Calculated properties

Crystal & System & Theory & Remark & Thermodynamic energy threshold E$_{thr}$ at 0 K [eV] \\
\hline
gas-phase dissociative electron attachment e⁻ + Mo(iPr)F5 → MoF5⁻ + iPr & - & r²SCAN-D4//ωB97X-D3(BJ) & not checked against measurements & -1.67 \\
gas-phase dissociative electron attachment e⁻ + c-Si5H10 → H9Si5⁻ (SMILES [SiH]1[SiH2][SiH2][SiH2][SiH2]1) + H & parent molecule: cyclopentasilane & CCSD(T)//ωB97X-D3(BJ) & not checked against measurements & 1.22 \\
gas-phase dissociative electron attachment e⁻ + EtOH → C2H5⁻ + OH & parent molecule: ethanol & ωB97M-V//ωB97X-D3(BJ) & not checked against measurements & 4.21 \\
dissociative electron ionisation of an isolated P(O)H molecule into PO⁺, atomic hydrogen and 2 outgoing electrons & - & ωB97M-V//ωB97X-D3(BJ) & not checked against measurements & 11.11 \\
gas-phase dissociative electron attachment e⁻ + AsMe2(iPr) → AsMe2⁻ + iPr & - & B2GP-PLYP-D3(BJ)//ωB97X-D3(BJ) & not checked against measurements & 1.90 \\
gas-phase dissociative electron attachment e⁻ + InMe2(Me-amd) → InMe(Me-amd)⁻ + CH3 & Me-amd: N,N'-dimethylacetamidinato & B2GP-PLYP-D3(BJ)//ωB97X-D3(BJ) & not checked against measurements & 1.52 \\
dissociative electron attachment to gas-phase ZrF$_{2}$Cl yielding F⁻ and ZrFCl & - & PBE0-D3(BJ)//ωB97X-D3(BJ) & not checked against measurements & 3.52 \\
the gas-phase dissociative electron attachment e⁻ + SiMe3(NC4H8) → SiMe2(NC4H8)⁻ + CH3 & ligand: pyrrolidino & PBE0-D3(BJ)//ωB97X-D3(BJ) & not checked against measurements & 3.00 \\
gas-phase ion-pair formation e⁻ + InH(OEt) → In(OEt)⁺ + H⁻ + e⁻ & - & CCSD(T)//ωB97X-D3(BJ) & not checked against measurements & 8.45 \\
gas-phase ion-pair formation e⁻ + GaMe2(SMe) → GaMe(SMe)⁺ + CH3⁻ + e⁻ & - & B2GP-PLYP-D3(BJ)//ωB97X-D3(BJ) & not checked against measurements & 9.51 \\
gas-phase ion-pair formation e⁻ + Fe(CO)3(NMe3) → Fe(CO)2(NMe3)⁻ + CO⁺ + e⁻ & - & PBE0-D3(BJ)//ωB97X-D3(BJ) & not checked against measurements; a ground state's spin is unsure & 15.37 \\
the gas-phase dissociative electron attachment e⁻ + Ni(C2Me2)(CO)2 → Ni(C2Me2)(CO)⁻ + CO & C2Me2: 2-butyne & r²SCAN-D4//ωB97X-D3(BJ) & not checked against measurements; the double hybrid and the other functionals disagree & 1.22 \\
gas-phase dissociative electron attachment e⁻ + Co(CO)2(NO)(CNMe) → Co(CO)2(NO) + CNMe⁻ (as loosely held pieces) & CNMe: methyl isocyanide & ωB97M-V//ωB97X-D3(BJ) & not checked against measurements; spin-contaminated & 1.63 \\
process e⁻ + Mo(CO) → Mo⁻ + CO (DEA, gas phase) & - & r²SCAN-D4//ωB97X-D3(BJ) & not checked against measurements & 0.32 \\
gas-phase ion-pair formation e⁻ + dmap → CH2NMe2⁻ + MeCHO⁺ + e⁻ & parent molecule: 1-dimethylamino-2-propoxyl radical & ωB97M-V//ωB97X-D3(BJ) & not checked against measurements & 10.37 \\
gas-phase dissociative ionization e⁻ + BMe2(NCO) → BMe2 + NCO⁺ + 2 e⁻ & - & PBE0-D3(BJ)//ωB97X-D3(BJ) & not checked against measurements & 17.51 \\
gas-phase dissociative ionization e⁻ + Ta(O)Me3 → Ta(O)Me2 + CH3⁺ + 2 e⁻ & - & PBE0-D3(BJ)//ωB97X-D3(BJ) & not checked against measurements & 13.42 \\
the gas-phase dissociative electron attachment e⁻ + GaCl2(NEtMe) → GaCl2⁻ + NEtMe & - & B2GP-PLYP-D3(BJ)//ωB97X-D3(BJ) & not checked against measurements & 0.20 \\
dissociative electron attachment to gas-phase GeCl$_{3}$ yielding Cl⁻ and GeCl$_{2}$ & - & B2GP-PLYP-D3(BJ)//ωB97X-D3(BJ) & not checked against measurements & -1.60 \\
gas-phase dissociative ionization e⁻ + NEt3 → CH3CH2N(CH2CH2)CH2CH3 + H⁺ + 2 e⁻ & parent molecule: triethylamine & CCSD(T)//ωB97X-D3(BJ) & - & 17.88 \\
gas-phase dissociative electron attachment e⁻ + ZnMe(OtBu) → Zn(OtBu) + CH3⁻ & - & ωB97M-V//ωB97X-D3(BJ) & not checked against measurements & 3.21 \\
gas-phase dissociative ionization e⁻ + TaCl4(OMe) → TaCl3(OMe) + Cl⁺ + 2 e⁻ & - & PBE0-D3(BJ)//ωB97X-D3(BJ) & not checked against measurements & 16.88 \\
gas-phase dissociative ionization e⁻ + SnMeI → SnI + CH3⁺ + 2 e⁻ & - & ωB97M-V//ωB97X-D3(BJ) & not checked against measurements & 12.04 \\
dissociative electron attachment to gas-phase RhF(CO)$_{3}$ yielding F⁻ and Rh(CO)$_{3}$ & - & r²SCAN-D4//ωB97X-D3(BJ) & not checked against measurements & 1.03 \\
gas-phase dissociative ionization e⁻ + TiCpMe3 → TiCpMe2 + CH3⁺ + 2 e⁻ & - & PBE0-D3(BJ)//ωB97X-D3(BJ) & not checked against measurements & 12.28 \\
dissociative electron attachment to gas-phase B(SiH$_{3}$)Cl$_{2}$ producing BCl$_{2}$⁻ and SiH$_{3}$ & - & CCSD(T)//ωB97X-D3(BJ) & not checked against measurements & 2.23 \\
gas-phase dissociative electron attachment e⁻ + AlCl(NEtMe) → AlCl⁻ + NEtMe & - & r²SCAN-D4//ωB97X-D3(BJ) & not checked against measurements & 1.68 \\
ion-pair process e⁻ + Ni(CO)$_{3}$(PH$_{3}$) → [Ni(CO)$_{3}$]⁻ + [PH$_{3}$]⁺ + e⁻ (gas phase) & - & B2GP-PLYP-D3(BJ)//ωB97X-D3(BJ) & not checked against measurements; spin-contaminated & 10.28 \\
gas-phase ion-pair dissociation e⁻ + SnH$_{3}$(SH) → SnH$_{2}$(SH)⁺ + H⁻ + e⁻ & - & B2GP-PLYP-D3(BJ)//ωB97X-D3(BJ) & not checked against measurements & 9.75 \\
dissociative electron attachment to gas-phase Si(SiH$_{3}$)Cl$_{2}$ yielding Cl⁻ and Si(SiH$_{3}$)Cl & - & B2GP-PLYP-D3(BJ)//ωB97X-D3(BJ) & not checked against measurements & 0.08 \\
gas-phase ion-pair formation e⁻ + AlMeBr2 → AlMeBr⁺ + Br⁻ + e⁻ & - & ωB97M-V//ωB97X-D3(BJ) & not checked against measurements & 7.87 \\
the gas-phase ion-pair formation e⁻ + TeH(vinyl) → Te(vinyl)⁺ + H⁻ + e⁻ & - & ωB97M-V//ωB97X-D3(BJ) & not checked against measurements & 10.13 \\